| Formula | Space group | Case | Method | Remark | Result |
|---|---|---|---|---|---|
| Y₅TiN₆ | C2/m | - | r²SCAN | - | electronic DOS in a window of about ±0.4 eV centered on the Fermi energy 0.171 states/eV per atom |
| BeSiAs₂ | Pmn2₁ | - | SOGGA11 | - | V/N 18.9 A^3/atom |
| BaY2O4 | Fd-3m | Cs substituting for Ba, 1 in 8 | PET-OMat-S (machine-learned potential) | - | ΔE_sub 3.84 eV |
| ScAu4 | I4/m | - | r²SCAN | - | V/N 17.7 A^3/atom |
| YIrPtSi₂(100) surface | P4/nmm | t_film = 4.1 Å | HSE12 | - | electronic DOS in a window of about ±0.2 eV centered on the Fermi energy 0.568 states/eV per atom |
| WTe₂ | P6̄m2 | two-dimensional structure, 1L | rVV10 | - | conduction band minimum below the vacuum level 3.80 eV |
| alpha-TeO2 | P41212 | Au substituting for Te, 1 in 8 | r²SCAN | - | ΔE_sub 4.26 eV |
| FeSeO₄ | Pmn2₁ | - | BEEF-vdW | not the ground state | calculated band gap 0.53 eV |
| SrRhNiGa₂(100) surface | I4̄m2 | t_film = 4.1 Å | HSE06 | doubtful: it includes the strain energy of another functional's geometry | specific surface energy 1.14 J/m^2 |
| Mg₄Au₂In(101̄1) surface | R3̄m | t_film = 11.9 Å | r²SCAN | - | mean distance to the closest neighbouring atom 2.708 Å; height difference between the highest and lowest nuclei in the film 11.37 Å; smallest interatomic separation 2.614 Å |
| NiSnO₃ | R3̄ | - | WC | - | calculated band gap 0.29 eV |
| Bi₂AsS(112̄0) surface | R3̄m | t_film = 4.0 Å | r2SCAN+SOC | - | vacuum work function 4.17 eV |
| TiW4 | I4/m | (100) surface, 10.6 Å film | HSE06 | - | electronic DOS in a window of about ±0.2 eV centered on the Fermi energy 0.523 states/eV per atom |
| Li₂Al₂SeS₃ | C2 | - | r²SCAN | - | electron effective mass 0.42 m₀ |
| In6GaAlN8 | Cm | neutral In vacancy (site 4 of 6), 32-atom cell, from the pure elements | r2SCAN+D3(BJ)-ATM | doubtful: it includes the strain energy of another functional's geometry | defect formation enthalpy ΔHf 6.40 eV |
| WTi₂SnS₈ | C2/m | neutral W self-interstitial, 36-atom cell, μi = μi(pure element) | PBEsol | - | defect formation enthalpy ΔHf 0.73 eV |